Calculated properties

Compound	Symmetry	Method	Remark	Total magnetic moment per atom [μ_B/atom]
LaZn₂Al₂ intermetallic	I4/mmm	GGA-PBE	-	0.0
LiNiVF₆ (lithium nickel vanadium fluoride)	P4₂nm	GGA-PBE	-	0.0
KAgF₆ (potassium silver fluoride)	R3̄m	r²SCAN	-	0.0
HoCu₂Si₂ (holmium copper silicide)	I4/mmm	r²SCAN	4f moments left out	0.0
IrIn₂ intermetallic	Fm3̄m	r²SCAN	-	0.0
RbAcS2	P63/mmc	HSE	-	0.0
MnCrS₂Cl	Pnma	r²SCAN+rVV10	-	0.0
Mg₂Ni₅ZnB (magnesium nickel zinc boride)	I4/mmm	r²SCAN	-	0.0
trigonal strontium digermanide	-	GGA-PBE	-	0.0
HgAsO₃	P3̄1m	r²SCAN+rVV10	-	0.0
CsHg₄Sb₃ (cesium mercury antimonide)	P4/mmm	r²SCAN	-	0.0
PbLu₂O₄ (lead lutetium oxide)	Cmcm	HSE	-	0.0
Ra₂ThO₄ (radium thorium oxide)	Pbam	HSE	-	0.0
RbMn2SbS	I4mm	r²SCAN+rVV10	-	0.0
Ge₃Mo₄Se₁₁	P3	r²SCAN+D4	-	0.0
Sc2Zr5O13	P1	GGA-PBE	-	0.0